DFT results

1. monoclinic BeCo₆Si₁₂ [C2/m], element: Be: r2SCAN, harmonic min ω_opt(Γ) (r2SCAN, < 0 if imaginary) 81 cm-1, highest optical phonon frequency at the Gamma point calculated with r2SCAN without LO/TO splitting 467 cm-1, lowest wavenumber of the cell-doubling phonons calculated with r2SCAN (negative if imaginary) 48 cm-1, r²SCAN minimum phonon frequency (negative if imaginary, otherwise set to 0) 0 cm-1, maximum phonon frequency (r2SCAN) 472 cm-1, mean phonon wavenumber at the r²SCAN level 300 cm-1
2. monoclinic Cu₂O₃Zn₂ [C2]: r²SCAN formation energy per atom -1.1 eV atom⁻¹
3. cubic Nb₃Pd [Pm-3n]: r²SCAN shear elastic modulus 76 GPa, E 202 GPa
4. Mn5AgGe4 [Cm]: r²SCAN (remark: the magnetic order is undecided) magnetic moment 0.0 Bohr magnetons per atom